Computed values

r²SCAN gives AlBr2O4(ClO2) (P1) an optical dielectric constant of 2.77, a frequency of the lowest Γ-point optical mode of 70 cm^-1 and a highest phonon frequency at Γ with the non-analytical term correction of 862 cm^-1.

r²SCAN gives LaNi2Si2 (I4/mmm) a net spin moment of 0.00 μB per atom.

r²SCAN predicts that CaPtSb (Pnma) has a volumetric mass density of 8.85 g/cm3, an energy above the convex hull of competing phases of -77 meV per atom, an energy of cohesion of 4.52 eV/atom and a N(EF) of 0.42 per eV per atom.

r2SCAN+rVV10 gives Y2PBr2 (R-3m) a smallest principal value of ħω_p of 0.31 eV, a solar absorptance of a flat surface of 61 %, a LSPR quality factor −ε′/ε″ (λ = 1064 nm) of 1.79, a reflectance R at λ = 1064 nm of 65 %, a luminous transmittance in daylight (10 nm film) of 75 % and a difference in reflectivity between polarization directions at a wavelength of 1064 nm of 64 points.

r²SCAN predicts that SrPd3 (Pm-3m) has a solar absorptance of a flat surface of 51 %, a LSPR quality factor −ε′/ε″ (λ = 633 nm) of 0.09, a reflectance R at λ = 633 nm of 57 %, a luminous transmittance in daylight (10 nm film) of 32 %, a difference in reflectivity between polarization directions at a wavelength of 633 nm of 0 points and a second-highest principal plasma energy divided by the highest of 1.

r²SCAN predicts that Tl2CdAs2Te5 (P3m1) has a volumetric mass density of 6.79 g/cm3, an energy above the convex hull of competing phases of 50 meV per atom and an energy of cohesion of 2.42 eV/atom.

r2SCAN+rVV10 predicts that Au2TlP2 (Cmcm) has a V/N of 20.9 Å³/atom.

HSE predicts that Hg2Sb3Cl (C2/c) has a calculated Eg^dir of 1.48 eV.

PBEsol, fully quasi-harmonic gives YbCdGe (P-62m) a PBEsol orientation-averaged coefficient of linear thermal expansion α at 300 K in the full quasiharmonic approximation of 19.3 ppm/°C.

r2SCAN+rVV10 predicts that LiYSn (P63mc) has an enthalpy of formation of -0.78 eV/atom.

r²SCAN predicts that KScPb (F-43m) has a calculated band gap of 0.72 eV.

r2SCAN+rVV10 gives CaMnHgP2 (P21/m) a net spin moment of 0.00 μB per atom.

r²SCAN predicts that Ba2HgTeO6 (I4/m) has an electronic part of the relative permittivity at the r²SCAN level of 4.85.

r²SCAN gives CsCo2NbSe6 (C2) a net spin moment of 0.00 μB per atom.

r2SCAN+rVV10 predicts that LaCoH5 (Immm) has a calculated band gap of 0.93 eV.

rev-vdW-DF2 predicts that Ca2AsI (R-3m) has a net spin moment of 0.00 μB per atom.

GGA-PBEsol predicts that rock-salt TaC (Fm-3m) has an electron-phonon resistivity at 300 K of 14.8 micro-ohm cm. In experiments on it, the resistivity is 30 μΩ cm (fcc, pyrolytic deposit).

r²SCAN gives Mg4Tl3Ge4 (C2/m) an enthalpy of formation of 0.07 eV/atom.

r2SCAN+U predicts that PbNiO3 (R-3) has a largest atom-resolved magnetic moment of 1.70 μB, a saturation magnetic polarisation Js of 0.00 T and an energy of the lowest non-ferromagnetic order relative to the ferromagnetic state of -4 meV per magnetic atom.

r2SCAN, from the optical spectrum predicts that MgRh6P4 (P-6m2) (wavelength: 633, thickness: 10) has a free-carrier plasma energy of 2.69 eV.

optB86b-vdW predicts that SnO (C2/c) has a net spin moment of 0.00 μB per atom.

r2SCAN+rVV10 gives NdTmSbTe3 (Pmm2) a plasma frequency anisotropy (ωp,max − ωp,min) of 5.46 eV.

r²SCAN gives Rh3S8 (R-3) a net spin moment of 0.00 μB per atom.

phonons alone in PBEsol, at 300 K predicts that YAlSi (Cmcm) has an electron mean free path at 300 K of 12.5 nm.